Computed values

crystal & space group & system & functional & result \\
\hline
hexagonal Al$_5$La & P6/mmm, No. 191 & - & r²SCAN+rVV10 & elastic shear modulus 38 GPa; Young's modulus E 98 GPa \\
rhombohedral Cu$_5$Ge & R32, No. 155 & (01$\bar{1}$2)-oriented surface & r²SCAN+rVV10 & E$_{vac}$ − E$_F$ 4.47 eV \\